DFT results

Calculations on a C atom (bonded to 3 H and C) of intact adsorbed BuPO3H2 on F-terminated amorphous SiO₂ (4.1 F nm⁻²) (coverage 0.69 per nm²) with PBEsol ΔSCF on r2SCAN+rVV10 geometries (remark: not checked against measurements; one small patch, and a learned potential made the glass; the surface is metastable, as it has a lower form) yield a core-level C 1s binding-energy shift (relative to C bonded to 3 H and C in gaseous BuPO3H2) of -0.07 eV.